{"compound": "an isolated pair of neutral Al and P atoms", "system": "lowest electronic state found, classical scattering by the repulsive part of the potential, Al striking P at rest, by laboratory energy", "method": "scalar-relativistic r²SCAN", "remark": "not checked against measurements", "nuclear stopping cross section at 187 eV [eV Å²]": 254, "nuclear stopping cross section at 561 eV [eV Å²]": 406, "nuclear stopping cross section at 1871 eV [eV Å²]": 627, "nuclear stopping cross section at 5613 eV [eV Å²]": 745}
{"compound": "two-atom system of uncharged K and Ir in free space", "system": "lowest electronic state found, classical scattering by the repulsive part of the potential, Ir striking K at rest, by laboratory energy", "method": "scalar-relativistic r²SCAN", "remark": "not checked against measurements", "nuclear stopping cross section at 592 eV [eV Å²]": 688, "nuclear stopping cross section at 1775 eV [eV Å²]": 1320, "nuclear stopping cross section at 5916 eV [eV Å²]": 2460, "nuclear stopping cross section at 17749 eV [eV Å²]": 3850}
{"compound": "two-atom system of uncharged He and Pd in free space", "system": "lowest electronic state found, classical scattering by the repulsive part of the potential, Pd striking He at rest, by laboratory energy", "method": "scalar-relativistic r²SCAN", "remark": "not checked against measurements", "nuclear stopping cross section at 2759 eV [eV Å²]": 289, "nuclear stopping cross section at 8276 eV [eV Å²]": 456, "nuclear stopping cross section at 27588 eV [eV Å²]": 647, "nuclear stopping cross section at 82763 eV [eV Å²]": 701}
{"compound": "an isolated pair of neutral He and Nb atoms", "system": "lowest electronic state found, classical scattering by the repulsive part of the potential, He striking Nb at rest, by laboratory energy", "method": "scalar-relativistic r²SCAN", "remark": "not checked against measurements", "nuclear stopping cross section at 104 eV [eV Å²]": 13.5, "nuclear stopping cross section at 313 eV [eV Å²]": 20.2, "nuclear stopping cross section at 1043 eV [eV Å²]": 26.4, "nuclear stopping cross section at 3129 eV [eV Å²]": 27.3}
{"compound": "two-atom system of uncharged Cu and Kr in free space", "system": "lowest electronic state found, classical scattering by the repulsive part of the potential, Cu striking Kr at rest, by laboratory energy", "method": "scalar-relativistic r²SCAN", "remark": "not checked against measurements", "nuclear stopping cross section at 176 eV [eV Å²]": 325, "nuclear stopping cross section at 527 eV [eV Å²]": 614, "nuclear stopping cross section at 1758 eV [eV Å²]": 1160, "nuclear stopping cross section at 5275 eV [eV Å²]": 1790}
{"compound": "two-atom system of uncharged Al and Pd in free space", "system": "lowest electronic state found, classical scattering by the repulsive part of the potential, Pd striking Al at rest, by laboratory energy", "method": "scalar-relativistic r²SCAN", "remark": "not checked against measurements", "nuclear stopping cross section at 494 eV [eV Å²]": 572, "nuclear stopping cross section at 1483 eV [eV Å²]": 1060, "nuclear stopping cross section at 4944 eV [eV Å²]": 1760, "nuclear stopping cross section at 14833 eV [eV Å²]": 2530}
{"compound": "an isolated pair of neutral H and Sn atoms", "system": "lowest electronic state found, classical scattering by the repulsive part of the potential, Sn striking H at rest, by laboratory energy", "method": "scalar-relativistic r²SCAN", "remark": "not checked against measurements", "nuclear stopping cross section at 11877 eV [eV Å²]": 227, "nuclear stopping cross section at 35630 eV [eV Å²]": 321, "nuclear stopping cross section at 118768 eV [eV Å²]": 396, "nuclear stopping cross section at 356304 eV [eV Å²]": 381}
{"compound": "an isolated pair of neutral Ar and Cs atoms", "system": "lowest electronic state found, classical scattering by the repulsive part of the potential, Ar striking Cs at rest, by laboratory energy", "method": "scalar-relativistic r²SCAN", "remark": "not checked against measurements", "nuclear stopping cross section at 130 eV [eV Å²]": 244, "nuclear stopping cross section at 390 eV [eV Å²]": 417, "nuclear stopping cross section at 1301 eV [eV Å²]": 670, "nuclear stopping cross section at 3902 eV [eV Å²]": 972}
{"compound": "two-atom system of uncharged Be and Mg in free space", "system": "lowest electronic state found, classical scattering by the repulsive part of the potential, Mg striking Be at rest, by laboratory energy", "method": "scalar-relativistic r²SCAN", "remark": "not checked against measurements", "nuclear stopping cross section at 370 eV [eV Å²]": 213, "nuclear stopping cross section at 1109 eV [eV Å²]": 307, "nuclear stopping cross section at 3697 eV [eV Å²]": 357, "nuclear stopping cross section at 11091 eV [eV Å²]": 334}
{"compound": "an isolated pair of neutral Be and Pt atoms", "system": "lowest electronic state found, classical scattering by the repulsive part of the potential, Be striking Pt at rest, by laboratory energy", "method": "scalar-relativistic r²SCAN", "remark": "not checked against measurements", "nuclear stopping cross section at 105 eV [eV Å²]": 21.2, "nuclear stopping cross section at 314 eV [eV Å²]": 36.3, "nuclear stopping cross section at 1046 eV [eV Å²]": 56.9, "nuclear stopping cross section at 3139 eV [eV Å²]": 75.7}
{"compound": "two-atom system of uncharged K and Co in free space", "system": "lowest electronic state found, classical scattering by the repulsive part of the potential, Co striking K at rest, by laboratory energy", "method": "scalar-relativistic r²SCAN", "remark": "not checked against measurements", "nuclear stopping cross section at 251 eV [eV Å²]": 358, "nuclear stopping cross section at 752 eV [eV Å²]": 649, "nuclear stopping cross section at 2507 eV [eV Å²]": 1170, "nuclear stopping cross section at 7522 eV [eV Å²]": 1690}
{"compound": "two-atom system of uncharged Kr and Lu in free space", "system": "lowest electronic state found, classical scattering by the repulsive part of the potential, Kr striking Lu at rest, by laboratory energy", "method": "scalar-relativistic r²SCAN", "remark": "not checked against measurements", "nuclear stopping cross section at 148 eV [eV Å²]": 330, "nuclear stopping cross section at 444 eV [eV Å²]": 615, "nuclear stopping cross section at 1479 eV [eV Å²]": 1140, "nuclear stopping cross section at 4437 eV [eV Å²]": 1900}
{"compound": "two-atom system of uncharged As and Re in free space", "system": "lowest electronic state found, classical scattering by the repulsive part of the potential, Re striking As at rest, by laboratory energy", "method": "scalar-relativistic r²SCAN", "remark": "not checked against measurements", "nuclear stopping cross section at 349 eV [eV Å²]": 671, "nuclear stopping cross section at 1046 eV [eV Å²]": 1290, "nuclear stopping cross section at 3485 eV [eV Å²]": 2430, "nuclear stopping cross section at 10456 eV [eV Å²]": 4110}
{"compound": "two-atom system of uncharged Os and Pb in free space", "system": "lowest electronic state found, classical scattering by the repulsive part of the potential, Pb striking Os at rest, by laboratory energy", "method": "scalar-relativistic r²SCAN", "remark": "not checked against measurements", "nuclear stopping cross section at 209 eV [eV Å²]": 626, "nuclear stopping cross section at 627 eV [eV Å²]": 1240, "nuclear stopping cross section at 2089 eV [eV Å²]": 2440, "nuclear stopping cross section at 6268 eV [eV Å²]": 4260}
{"compound": "an isolated pair of neutral Sc and Sr atoms", "system": "lowest electronic state found, classical scattering by the repulsive part of the potential, Sc striking Sr at rest, by laboratory energy", "method": "scalar-relativistic r²SCAN", "remark": "not checked against measurements", "nuclear stopping cross section at 151 eV [eV Å²]": 290, "nuclear stopping cross section at 454 eV [eV Å²]": 516, "nuclear stopping cross section at 1513 eV [eV Å²]": 866, "nuclear stopping cross section at 4539 eV [eV Å²]": 1250}
{"compound": "two-atom system of uncharged F and Te in free space", "system": "lowest electronic state found, classical scattering by the repulsive part of the potential, Te striking F at rest, by laboratory energy", "method": "scalar-relativistic r²SCAN", "remark": "not checked against measurements", "nuclear stopping cross section at 772 eV [eV Å²]": 565, "nuclear stopping cross section at 2315 eV [eV Å²]": 1040, "nuclear stopping cross section at 7716 eV [eV Å²]": 1680, "nuclear stopping cross section at 23149 eV [eV Å²]": 2350}
{"compound": "an isolated pair of neutral Se and Sr atoms", "system": "lowest electronic state found, classical scattering by the repulsive part of the potential, Se striking Sr at rest, by laboratory energy", "method": "scalar-relativistic r²SCAN", "remark": "not checked against measurements", "nuclear stopping cross section at 190 eV [eV Å²]": 450, "nuclear stopping cross section at 570 eV [eV Å²]": 808, "nuclear stopping cross section at 1901 eV [eV Å²]": 1410, "nuclear stopping cross section at 5704 eV [eV Å²]": 2230}
{"compound": "two-atom system of uncharged V and Co in free space", "system": "lowest electronic state found, classical scattering by the repulsive part of the potential, V striking Co at rest, by laboratory energy", "method": "scalar-relativistic r²SCAN", "remark": "not checked against measurements", "nuclear stopping cross section at 186 eV [eV Å²]": 266, "nuclear stopping cross section at 559 eV [eV Å²]": 503, "nuclear stopping cross section at 1864 eV [eV Å²]": 926, "nuclear stopping cross section at 5593 eV [eV Å²]": 1450}
{"compound": "two-atom system of uncharged Mg and Ge in free space", "system": "lowest electronic state found, classical scattering by the repulsive part of the potential, Mg striking Ge at rest, by laboratory energy", "method": "scalar-relativistic r²SCAN", "remark": "not checked against measurements", "nuclear stopping cross section at 133 eV [eV Å²]": 151, "nuclear stopping cross section at 400 eV [eV Å²]": 265, "nuclear stopping cross section at 1335 eV [eV Å²]": 433, "nuclear stopping cross section at 4004 eV [eV Å²]": 593}
{"compound": "an isolated pair of neutral He and I atoms", "system": "lowest electronic state found, classical scattering by the repulsive part of the potential, I striking He at rest, by laboratory energy", "method": "scalar-relativistic r²SCAN", "remark": "not checked against measurements", "nuclear stopping cross section at 3271 eV [eV Å²]": 370, "nuclear stopping cross section at 9812 eV [eV Å²]": 557, "nuclear stopping cross section at 32705 eV [eV Å²]": 733, "nuclear stopping cross section at 98116 eV [eV Å²]": 818}
{"compound": "two-atom system of uncharged B and Cl in free space", "system": "lowest electronic state found, classical scattering by the repulsive part of the potential, B striking Cl at rest, by laboratory energy", "method": "scalar-relativistic r²SCAN", "remark": "not checked against measurements", "nuclear stopping cross section at 130 eV [eV Å²]": 91.8, "nuclear stopping cross section at 391 eV [eV Å²]": 134, "nuclear stopping cross section at 1305 eV [eV Å²]": 177, "nuclear stopping cross section at 3915 eV [eV Å²]": 192}
{"compound": "two-atom system of uncharged Ne and Ge in free space", "system": "lowest electronic state found, classical scattering by the repulsive part of the potential, Ne striking Ge at rest, by laboratory energy", "method": "scalar-relativistic r²SCAN", "remark": "not checked against measurements", "nuclear stopping cross section at 128 eV [eV Å²]": 118, "nuclear stopping cross section at 383 eV [eV Å²]": 212, "nuclear stopping cross section at 1278 eV [eV Å²]": 334, "nuclear stopping cross section at 3834 eV [eV Å²]": 454}
{"compound": "an isolated pair of neutral V and Bi atoms", "system": "lowest electronic state found, classical scattering by the repulsive part of the potential, V striking Bi at rest, by laboratory energy", "method": "scalar-relativistic r²SCAN", "remark": "not checked against measurements", "nuclear stopping cross section at 124 eV [eV Å²]": 197, "nuclear stopping cross section at 373 eV [eV Å²]": 364, "nuclear stopping cross section at 1244 eV [eV Å²]": 651, "nuclear stopping cross section at 3731 eV [eV Å²]": 1050}
{"compound": "an isolated pair of neutral Mn and Ru atoms", "system": "lowest electronic state found, classical scattering by the repulsive part of the potential, Ru striking Mn at rest, by laboratory energy", "method": "scalar-relativistic r²SCAN", "remark": "not checked against measurements", "nuclear stopping cross section at 284 eV [eV Å²]": 464, "nuclear stopping cross section at 852 eV [eV Å²]": 912, "nuclear stopping cross section at 2840 eV [eV Å²]": 1760, "nuclear stopping cross section at 8519 eV [eV Å²]": 2800}
{"compound": "two-atom system of uncharged Ga and Cd in free space", "system": "lowest electronic state found, classical scattering by the repulsive part of the potential, Cd striking Ga at rest, by laboratory energy", "method": "scalar-relativistic r²SCAN", "remark": "not checked against measurements", "nuclear stopping cross section at 261 eV [eV Å²]": 549, "nuclear stopping cross section at 784 eV [eV Å²]": 1060, "nuclear stopping cross section at 2612 eV [eV Å²]": 1910, "nuclear stopping cross section at 7837 eV [eV Å²]": 3040}
{"compound": "an isolated pair of neutral Ge and Lu atoms", "system": "lowest electronic state found, classical scattering by the repulsive part of the potential, Lu striking Ge at rest, by laboratory energy", "method": "scalar-relativistic r²SCAN", "remark": "not checked against measurements", "nuclear stopping cross section at 341 eV [eV Å²]": 640, "nuclear stopping cross section at 1023 eV [eV Å²]": 1230, "nuclear stopping cross section at 3409 eV [eV Å²]": 2320, "nuclear stopping cross section at 10227 eV [eV Å²]": 3910}
{"compound": "an isolated pair of neutral Fe and Hg atoms", "system": "lowest electronic state found, classical scattering by the repulsive part of the potential, Fe striking Hg at rest, by laboratory energy", "method": "scalar-relativistic r²SCAN", "remark": "not checked against measurements", "nuclear stopping cross section at 128 eV [eV Å²]": 201, "nuclear stopping cross section at 384 eV [eV Å²]": 376, "nuclear stopping cross section at 1278 eV [eV Å²]": 706, "nuclear stopping cross section at 3835 eV [eV Å²]": 1180}
{"compound": "an isolated pair of neutral Be and Ba atoms", "system": "lowest electronic state found, classical scattering by the repulsive part of the potential, Ba striking Be at rest, by laboratory energy", "method": "scalar-relativistic r²SCAN", "remark": "not checked against measurements", "nuclear stopping cross section at 1624 eV [eV Å²]": 539, "nuclear stopping cross section at 4871 eV [eV Å²]": 833, "nuclear stopping cross section at 16238 eV [eV Å²]": 1210, "nuclear stopping cross section at 48714 eV [eV Å²]": 1480}
{"compound": "an isolated pair of neutral B and Si atoms", "system": "lowest electronic state found, classical scattering by the repulsive part of the potential, B striking Si at rest, by laboratory energy", "method": "scalar-relativistic r²SCAN", "remark": "not checked against measurements", "nuclear stopping cross section at 138 eV [eV Å²]": 95.5, "nuclear stopping cross section at 415 eV [eV Å²]": 139, "nuclear stopping cross section at 1385 eV [eV Å²]": 186, "nuclear stopping cross section at 4155 eV [eV Å²]": 189}
{"compound": "two-atom system of uncharged Fe and Sb in free space", "system": "lowest electronic state found, classical scattering by the repulsive part of the potential, Fe striking Sb at rest, by laboratory energy", "method": "scalar-relativistic r²SCAN", "remark": "not checked against measurements", "nuclear stopping cross section at 146 eV [eV Å²]": 280, "nuclear stopping cross section at 438 eV [eV Å²]": 526, "nuclear stopping cross section at 1459 eV [eV Å²]": 930, "nuclear stopping cross section at 4376 eV [eV Å²]": 1480}
{"compound": "two-atom system of uncharged La and Ta in free space", "system": "lowest electronic state found, classical scattering by the repulsive part of the potential, La striking Ta at rest, by laboratory energy", "method": "scalar-relativistic r²SCAN", "remark": "not checked against measurements", "nuclear stopping cross section at 177 eV [eV Å²]": 482, "nuclear stopping cross section at 530 eV [eV Å²]": 959, "nuclear stopping cross section at 1768 eV [eV Å²]": 1860, "nuclear stopping cross section at 5303 eV [eV Å²]": 3160}
{"compound": "two-atom system of uncharged Sn and Ir in free space", "system": "lowest electronic state found, classical scattering by the repulsive part of the potential, Sn striking Ir at rest, by laboratory energy", "method": "scalar-relativistic r²SCAN", "remark": "not checked against measurements", "nuclear stopping cross section at 162 eV [eV Å²]": 427, "nuclear stopping cross section at 485 eV [eV Å²]": 847, "nuclear stopping cross section at 1618 eV [eV Å²]": 1630, "nuclear stopping cross section at 4853 eV [eV Å²]": 2760}